{"compound": "MoF4 on (110)-oriented tetragonal MoSi2 with a mixed Mo/Si terminating layer", "method": "detailed balance with unit sticking on optB88-vdW//rev-vdW-DF2", "remark": "the same calculation in rev-vdW-DF2 missed its lab check on binding energies", "log10 of the rate constant for desorption in s⁻¹ at 200 °C": -23.4, "log10 of the rate constant for desorption in s⁻¹ at 300 °C": -16.0, "log10 of the rate constant for desorption in s⁻¹ at 400 °C": -10.9}
{"compound": "AlF adsorbed on Mo(321)", "method": "detailed balance with unit sticking on r2SCAN+rVV10//rev-vdW-DF2", "remark": "the same calculation in rev-vdW-DF2 missed its lab check on binding energies", "log10 of the rate constant for desorption in s⁻¹ at 200 °C": -21.9, "log10 of the rate constant for desorption in s⁻¹ at 300 °C": -15.4, "log10 of the rate constant for desorption in s⁻¹ at 400 °C": -10.9}
{"compound": "CH3CN adsorbed on Ni/Si-terminated NiSi(010) (axes b < a < c)", "method": "detailed balance with unit sticking on optB88-vdW//rev-vdW-DF2", "remark": "the same calculation in rev-vdW-DF2 missed its lab check on binding energies", "log10 of the rate constant for desorption in s⁻¹ at 200 °C": -0.9, "log10 of the rate constant for desorption in s⁻¹ at 300 °C": 2.2, "log10 of the rate constant for desorption in s⁻¹ at 400 °C": 4.3}
{"compound": "SiCl2I2 on Si-terminated Mo3Si(110)", "method": "detailed balance with unit sticking on RPBE//rev-vdW-DF2", "remark": "the same calculation in rev-vdW-DF2 missed its lab check on binding energies", "log10 of the rate constant for desorption in s⁻¹ at 200 °C": 11.7, "log10 of the rate constant for desorption in s⁻¹ at 300 °C": 12.6, "log10 of the rate constant for desorption in s⁻¹ at 400 °C": 13.3}
{"compound": "CH2CCHCCH on the mixed aluminum/iridium-terminated IrAl (110) surface", "method": "detailed balance with unit sticking on rev-vdW-DF2", "remark": "this method missed its lab check on binding energies", "log10 of the rate constant for desorption in s⁻¹ at 200 °C": -17.6, "log10 of the rate constant for desorption in s⁻¹ at 300 °C": -11.0, "log10 of the rate constant for desorption in s⁻¹ at 400 °C": -6.4}
{"compound": "AlCl3 on the mixed aluminum/rhodium-terminated RhAl (110) surface", "method": "detailed balance with unit sticking on RPBE//rev-vdW-DF2", "remark": "the same calculation in rev-vdW-DF2 missed its lab check on binding energies", "log10 of the rate constant for desorption in s⁻¹ at 200 °C": 7.1, "log10 of the rate constant for desorption in s⁻¹ at 300 °C": 8.7, "log10 of the rate constant for desorption in s⁻¹ at 400 °C": 9.7}
{"compound": "SiCl2I2 adsorbed on Si-terminated ZrSi2(021) (axes c < a < b)", "method": "detailed balance with unit sticking on optB88-vdW//rev-vdW-DF2", "remark": "the same calculation in rev-vdW-DF2 missed its lab check on binding energies", "log10 of the rate constant for desorption in s⁻¹ at 200 °C": 8.5, "log10 of the rate constant for desorption in s⁻¹ at 300 °C": 9.8, "log10 of the rate constant for desorption in s⁻¹ at 400 °C": 10.7}
{"compound": "PF3 on Ir(111)", "method": "detailed balance with unit sticking on rev-vdW-DF2", "remark": "this method missed its lab check on binding energies", "log10 of the rate constant for desorption in s⁻¹ at 200 °C": -3.1, "log10 of the rate constant for desorption in s⁻¹ at 300 °C": 0.3, "log10 of the rate constant for desorption in s⁻¹ at 400 °C": 2.6}
{"compound": "CH3I on Co(0001)", "method": "detailed balance with unit sticking on RPBE//rev-vdW-DF2", "remark": "the same calculation in rev-vdW-DF2 missed its lab check on binding energies", "log10 of the rate constant for desorption in s⁻¹ at 200 °C": 13.8, "log10 of the rate constant for desorption in s⁻¹ at 300 °C": 13.9, "log10 of the rate constant for desorption in s⁻¹ at 400 °C": 14.0}
{"compound": "CH2C(OH)CHCO on Ru(0001)", "method": "detailed balance with unit sticking on optB88-vdW//rev-vdW-DF2", "remark": "the same calculation in rev-vdW-DF2 missed its lab check on binding energies", "log10 of the rate constant for desorption in s⁻¹ at 200 °C": -15.6, "log10 of the rate constant for desorption in s⁻¹ at 300 °C": -9.4, "log10 of the rate constant for desorption in s⁻¹ at 400 °C": -5.1}
{"compound": "AlH2(acac) adsorbed on Al/Co-terminated CoAl(110)", "system": "acac: acetylacetonate", "method": "detailed balance with unit sticking on optB88-vdW//rev-vdW-DF2", "remark": "the same calculation in rev-vdW-DF2 missed its lab check on binding energies; some starts fell apart, so it may be short-lived", "log10 of the rate constant for desorption in s⁻¹ at 200 °C": -17.3, "log10 of the rate constant for desorption in s⁻¹ at 300 °C": -11.2, "log10 of the rate constant for desorption in s⁻¹ at 400 °C": -6.9}
{"compound": "SiCl3N(CH3)2 on Si-terminated NiSi2(111)", "method": "detailed balance with unit sticking on rev-vdW-DF2", "remark": "this method missed its lab check on binding energies", "log10 of the rate constant for desorption in s⁻¹ at 200 °C": 11.6, "log10 of the rate constant for desorption in s⁻¹ at 300 °C": 12.6, "log10 of the rate constant for desorption in s⁻¹ at 400 °C": 13.2}
{"compound": "SiCl3OCH(CH3)2 adsorbed on Si/Ti-terminated C54-TiSi2(131) (axes a < b < c)", "method": "detailed balance with unit sticking on r2SCAN+rVV10//rev-vdW-DF2", "remark": "the same calculation in rev-vdW-DF2 missed its lab check on binding energies", "log10 of the rate constant for desorption in s⁻¹ at 200 °C": 5.1, "log10 of the rate constant for desorption in s⁻¹ at 300 °C": 7.3, "log10 of the rate constant for desorption in s⁻¹ at 400 °C": 8.8}
{"compound": "Al(C2H5)I2* on γ-TiAl(110) with Al termination", "method": "detailed balance with unit sticking on optB88-vdW//rev-vdW-DF2", "remark": "the same calculation in rev-vdW-DF2 missed its lab check on binding energies; some starts fell apart, so it may be short-lived", "log10 of the rate constant for desorption in s⁻¹ at 200 °C": -2.4, "log10 of the rate constant for desorption in s⁻¹ at 300 °C": 1.1, "log10 of the rate constant for desorption in s⁻¹ at 400 °C": 3.5}
{"compound": "CH3CH2CH2N(CH3)CH3 on Al-terminated θ-CuAl2(001)", "method": "detailed balance with unit sticking on r2SCAN+rVV10//rev-vdW-DF2", "remark": "the same calculation in rev-vdW-DF2 missed its lab check on binding energies", "log10 of the rate constant for desorption in s⁻¹ at 200 °C": 6.8, "log10 of the rate constant for desorption in s⁻¹ at 300 °C": 8.7, "log10 of the rate constant for desorption in s⁻¹ at 400 °C": 9.9}
{"compound": "CH3CHCH2 on the mixed cobalt/silicon-terminated CoSi (100) surface", "method": "detailed balance with unit sticking on optB88-vdW//rev-vdW-DF2", "remark": "the same calculation in rev-vdW-DF2 missed its lab check on binding energies", "log10 of the rate constant for desorption in s⁻¹ at 200 °C": 4.4, "log10 of the rate constant for desorption in s⁻¹ at 300 °C": 6.6, "log10 of the rate constant for desorption in s⁻¹ at 400 °C": 8.1}